Computed values

Q: What does vdW-DF-cx give for hexagonal MoP?
A: The lowest zone-center optical phonon frequency (negative if imaginary) is 409.6 cm^-1.

Q: What does DFT-PBEsol give for Cd₃Se₂Te (Cmc2₁, orthorhombic)?
A: The lowest zone-center optical phonon frequency (negative if imaginary) is 30.73 cm^-1.

Q: What does PET-OMat-S (machine-learned potential) give for Ga₄Al₄Sb₅As₃ (P3m1, trigonal)?
A: The lowest zone-center optical phonon frequency (negative if imaginary) is 25.02 cm^-1.

Q: What does DFT-PBEsol give for an atomically thin sheet of indium sulfide InS?
A: The lowest zone-center optical phonon frequency (negative if imaginary) is 42.59 cm^-1.

Task: estimate the DFT-PBEsol result for an atomically thin sheet of NbSSe.
Answer: lowest zone-center optical phonon frequency (negative if imaginary) 160.1 cm^-1

Task: estimate the PET-MAD-S 1.6 (machine-learned potential) result for NbNF (Cmmm, orthorhombic).
Answer: lowest zone-center optical phonon frequency (negative if imaginary) -266.7 cm^-1

Task: estimate the SevenNet-0 (machine-learned potential) result for Heusler Rh₂MnGe (Fm3̄m, cubic).
Answer: lowest zone-center optical phonon frequency (negative if imaginary) 74.27 cm^-1

Q: What does Stillinger-Weber (force field) give for Cd₇SSe₂Te₄ (Cm, monoclinic)?
A: The lowest zone-center optical phonon frequency (negative if imaginary) is 38.08 cm^-1.

Task: estimate the DFT-PBE result for CaB6 (Pm-3m) (remark: doubtful: differences from other cells or methods may come from unequal k-meshes, smearings or other settings).
Answer: lowest zone-center optical phonon frequency (negative if imaginary) 119.0 cm^-1

Task: estimate the DFT (LDA) result for the rubidium lead iodide RbPbI₃ (Pm3̄m, cubic) (at 2 GPa).
Answer: lowest zone-center optical phonon frequency (negative if imaginary) -26.08 cm^-1

Task: estimate the DFT-PBE result for GeSi₅ (Pmma, orthorhombic) (at 4.5 GPa).
Answer: lowest zone-center optical phonon frequency (negative if imaginary) 79.94 cm^-1

Q: What does EAM (force field) give for intermetallic TiTa₂Al₉ (Fmmm, orthorhombic) (+1.5% biaxial strain in the (001) plane, other dimensions held)?
A: The lowest zone-center optical phonon frequency (negative if imaginary) is -33.47 cm^-1.

Task: estimate the SevenNet-l3i5 (machine-learned potential) result for the indium iron oxide InFe₃O₆ (R3, rhombohedral).
Answer: lowest zone-center optical phonon frequency (negative if imaginary) 138.9 cm^-1

Task: estimate the PET-MAD-S 1.6 (machine-learned potential) result for the rubidium tin sulfide Rb₄SnS₄ (P4̄3m, cubic).
Answer: lowest zone-center optical phonon frequency (negative if imaginary) 49.67 cm^-1

Q: What does DFT (LDA) give for ordered Al₀.₇₅In₀.₂₅ (I4/mmm, tetragonal) (-1% biaxial strain in the (001) plane) (remark: doubtful: the k-mesh, or the interpolation on it, may be too coarse)?
A: The lowest zone-center optical phonon frequency (negative if imaginary) is 115.9 cm^-1.

Task: estimate the DFT-PBE result for an atomically thin sheet of niobium tungsten sulfide NbWS₄.
Answer: lowest zone-center optical phonon frequency (negative if imaginary) 129.8 cm^-1

Task: estimate the DFT-PBE result for tetragonal rutile SnO₂.
Answer: lowest zone-center optical phonon frequency (negative if imaginary) 108.8 cm^-1

Q: What does PET-OMAD-S (machine-learned potential) give for intermetallic Be₂RuPt (P4/mmm, tetragonal) (+2.4% shear strain between [100] and [001])?
A: The lowest zone-center optical phonon frequency (negative if imaginary) is 110.2 cm^-1.

Task: estimate the PBE+D3(BJ) result for tetragonal LaOBiS₂ (-0.75% uniaxial strain along [110]).
Answer: lowest zone-center optical phonon frequency (negative if imaginary) -27.73 cm^-1

Experimentally, unstrained GaN (P63mc) has a refractive index of 2.32 (at 1550 nm). Experimentally, unstrained GaN (hexagonal, P63mc) has an electronic permittivity of 5.35 (298 K).
Task: estimate the DFT-PBEsol result for the gallium nitride GaN (+3% biaxial strain in the (0001) plane).
Answer: lowest zone-center optical phonon frequency (negative if imaginary) 139.6 cm^-1, mean high-frequency relative permittivity 6.138 and long-wavelength refractive index n∞ averaged over polarisation directions 2.478

Task: estimate the rev-vdW-DF2 result for the lead oxide PbO (Pmn2₁, orthorhombic) (+1.6% biaxial strain in the (010) plane, other dimensions held).
Answer: lowest zone-center optical phonon frequency (negative if imaginary) 55.53 cm^-1

Q: What does SevenNet-0+D3(BJ) (machine-learned potential) give for LaSi2TaO8 (I-4m2) (at 5 GPa)?
A: The lowest zone-center optical phonon frequency (negative if imaginary) is 45.31 cm^-1.

Task: estimate the DFT-PBEsol result for MoSi2-type AlAu₂ (I4/mmm, tetragonal) (at 4 GPa).
Answer: lowest zone-center optical phonon frequency (negative if imaginary) 99.00 cm^-1

Q: What does rev-vdW-DF2 give for 1T-PtS₂ (-3.6% biaxial strain in the (0001) plane, other dimensions held)?
A: The lowest zone-center optical phonon frequency (negative if imaginary) is 302.4 cm^-1.